Calculated properties

- TiV2 (space group P6_3/mmc), (10-10)-oriented surface, 8.7 Å thick layer: DFT (LDA) electronic density of states near the Fermi level (within about 0.2 eV) 1.542 states/eV per atom
- RbLaSe2 (space group R-3m), (11-20)-oriented surface, 17.6 Å thick layer: PET-OMat-S+D3(BJ) (machine-learned potential) surface energy σ 0.7 J/m2
- Fe4ZnGa (space group C2/m), (110)-oriented surface, 14.0 Å thick layer: HISS E_vac − E_F 3.8 eV
- CoOsF6 (space group R-3), (11-20)-oriented surface, 13.0 Å thick layer: DFT-HSE06 ionization energy 7.8 eV
- ZrRhCuSi2 (space group I-4m2), (100)-oriented surface, 3.7 Å thick layer: r²SCAN+SOC E_vac − E_F 4.2 eV
- InAl3P4 (space group Cm), (010) surface, 7.9 Å film: DFT-HSE06 ionization energy 6.2 eV
- CdZn3STe3 (space group Pm), I substituting for Te (site 3 of 6), 1 in 12: BEEF-vdW (remark: doubtful: it includes the strain energy of another functional's geometry) substitutional energy 0.7 eV
- Zn2PAt (space group I-42d), (110)-oriented surface, 8.5 Å thick layer: HSE12 calculated lowest direct bandgap 3.089 eV
- BaH2TeO2F4 (space group Pmn21), (100) surface, 16.4 Å film: DFT-PBEsol surface energy σ 0.2 J/m2
- HfZr2TiN4 (space group P3m1), neutral N vacancy (next to 3 Hf and 3 Zr), 32-atom cell, from the pure elements: PET-OMAD-S (machine-learned potential) formation energy E_f 3.4 eV
- TiMoMn4 (space group F-43m), Fe substituting for Mn, 1 in 16: DFT (LDA) (remark: doubtful: it includes the strain energy of another functional's geometry) substitutional energy 0.0 eV
- Ba5Ta4O15 (space group P-3m1), H-for-O substitution (H(O)) (site 3 of 3), sublattice concentration 1/15: TM (remark: doubtful) total spin magnetic moment of the cell 0.248 Bohr magnetons, highest spin magnetic moment among all atomic sites 0.102 Bohr magnetons